crystal  space group  functional  remark  bulk/shear modulus ratio  longitudinal sound velocity [km s⁻¹]  sound velocity v_T (shear mode) [km s⁻¹]  Debye sound velocity v_D [km s⁻¹]  θ_D [K]  κ_min [W/m·K]
monoclinic Sr2CuRh3O8  Cm, No. 8  r2SCAN meta-GGA  -  4.12  4.88  2.09  2.36  294  0.88
YFeGe2O7  C2/m  r²SCAN+U  -  4.04  5.62  2.43  2.74  353  1.1
monoclinic AgGaSn3  C2/m, No. 12  r2SCAN meta-GGA  metallic, and in good metals electrons carry most of the heat  5.94  2.94  1.09  1.24  125  0.33
tetragonal Mg2RhAg  P4/mmm, No. 123  r2SCAN meta-GGA  metallic, and in good metals electrons carry most of the heat  2.11  4.74  2.55  2.85  335  0.85